[r2SCAN meta-GGA] gallium(II) oxide (Imm2), uniaxial strain ∥ [010]: -0.5% (remark: without LO-TO splitting): top zone-centre optical mode = 645 cm⁻¹
[r2SCAN+D3(BJ)] TeOF2 (Pca21) (remark: without LO-TO splitting): top zone-centre optical mode = 757 cm⁻¹
[HSE06 hybrid DFT] CdHgMn2Te4 (P3m1), on the lattice of CdHgZn2Te4 (remark: without LO-TO splitting): top zone-centre optical mode = 207 cm⁻¹
[r2SCAN meta-GGA] Mg₅NbO₆ (C2/m) (remark: doubtful: a missing or small moment may come from starting with too little spin, or none; without LO-TO splitting): top zone-centre optical mode = 598 cm⁻¹
[MACE-MPA-0 (machine-learned potential)] LaScNi2Al4 (Amm2) (remark: without LO-TO splitting): top zone-centre optical mode = 357 cm⁻¹
[MACE-MPA-0 (machine-learned potential)] PtAu₂In (P4/mmm) (remark: without LO-TO splitting): top zone-centre optical mode = 142 cm⁻¹
[r2SCAN meta-GGA] rubidium hexafluorotungstate(V) (R3̄) (remark: doubtful; without LO-TO splitting): top zone-centre optical mode = 688 cm⁻¹
[GGA-PBEsol] Al₂B₄As₃Sb₃ (P3m1) (remark: without LO-TO splitting): top zone-centre optical mode = 645 cm⁻¹